Computed values

Pb4SnS3Te2 (space group Imm2, #44) by LAK (remark: doubtful: it includes the strain energy of another functional's geometry) → formation energy from the elements -0.50 eV per atom
Zn6S3Te2Se (space group C2) by r2SCAN meta-GGA → formation energy from the elements -0.78 eV per atom
Ca2Zn2SeS3 (space group C2, #5) by WC (remark: doubtful: it includes the strain energy of another functional's geometry) → formation energy from the elements -1.31 eV per atom
CdSn2I6 (cadmium tin iodide) (space group C2/m, #12) by DFT-LDA (remark: doubtful: it includes the strain energy of another functional's geometry) → formation energy from the elements -0.83 eV per atom
LaNi2Si (space group R-3m) by rev-vdW-DF2 → formation energy from the elements -0.67 eV per atom
intermetallic ZrNbFe2 (space group P4/mmm, #123) by rSCAN (remark: doubtful: it includes the strain energy of another functional's geometry) → formation energy from the elements 0.00 eV per atom
intermetallic HfTiZr6Pd4 (space group I4mm, #107) by DFT (PBEsol) → formation energy from the elements -0.48 eV per atom
BaTaBiO6 (barium tantalum bismuth oxide) (space group P312, #149) by HSE06 hybrid DFT → formation energy from the elements -2.18 eV per atom
Cd4Pb2SSe5 (space group P3m1, #156) by DFT (PBEsol) → formation energy from the elements -0.47 eV per atom
Mg3ZnGe4O12 (space group C2, #5) by rMS-RPBEl (remark: doubtful: it includes the strain energy of another functional's geometry) → formation energy from the elements -1.87 eV per atom
K4OI2 (space group I4/mmm) by r2SCAN meta-GGA → formation energy from the elements -1.59 eV per atom
Al2NP (space group P3m1, #156) by DFT (PBEsol) → formation energy from the elements -0.72 eV per atom
TaTi2C3 (tantalum titanium carbide) (space group P4/nmm, #129) by HSE06 hybrid DFT (remark: doubtful: it includes the strain energy of another functional's geometry) → formation energy from the elements -0.96 eV per atom
CaSe2 (calcium selenide) (space group Cmcm, #63) by r2SCAN+D3(BJ) → formation energy from the elements -1.37 eV per atom
Ti6CN5 (space group P-31m) by DFT (PBEsol) → formation energy from the elements -1.64 eV per atom
LiThNTe (space group R-3m, #166) by PET-MAD-S 1.6 (machine-learned potential) → formation energy from the elements -1.67 eV per atom
RbKSe (rubidium potassium selenide) (space group P4/nmm, #129) by AM05 → formation energy from the elements -1.18 eV per atom
InGa5As6 (indium gallium arsenide) (space group P3m1, #156) by PBEsol+D3(BJ) (remark: doubtful: it includes the strain energy of another functional's geometry) → formation energy from the elements -0.25 eV per atom
Ti4V2C3 (titanium vanadium carbide) (space group P31m, #157) by optB88-vdW → formation energy from the elements -0.61 eV per atom
Al4P2AsSb (space group Amm2, #38) by DFT-LDA → formation energy from the elements -0.41 eV per atom
intermetallic Ca2CuIn (space group P4/mmm, #123) by r2SCAN-L → formation energy from the elements -0.27 eV per atom
Ba2Cu3S5 (barium copper sulfide) (space group Cmmm, #65) by HSE06 hybrid DFT → formation energy from the elements -0.97 eV per atom
PtB (platinum boride) (space group P6_3/mmc, #194) by r2SCAN meta-GGA → formation energy from the elements 0.07 eV per atom
SbTaO4 (space group Cmc2_1, #36) by r2SCAN+D3(BJ)-ATM (remark: doubtful: it includes the strain energy of another functional's geometry) → formation energy from the elements -2.38 eV per atom
CaSrGaSi (calcium strontium gallium silicide) (space group Amm2, #38) by r2SCAN meta-GGA → formation energy from the elements -0.56 eV per atom
La3Bi2S (space group Immm) by DFT (PBEsol) → formation energy from the elements -1.38 eV per atom
intermetallic Li3Ga (space group Fm-3m, #225) by r2SCAN meta-GGA → formation energy from the elements -0.22 eV per atom
AgGeNO (space group Pmmn) by r2SCAN meta-GGA → formation energy from the elements -0.28 eV per atom
FrTl2NbSeS3 (space group Cm, #8) by r2SCAN meta-GGA → formation energy from the elements -1.00 eV per atom
YOs2P2 (space group I4/mmm) by SG4 → formation energy from the elements -0.84 eV per atom
Cd5S3Te2 (space group I-4m2, #119) by LAK (remark: doubtful: it includes the strain energy of another functional's geometry) → formation energy from the elements -0.77 eV per atom
Hf3Pt3Ge2C (space group I-4m2, #119) by HSE06 hybrid DFT → formation energy from the elements -0.57 eV per atom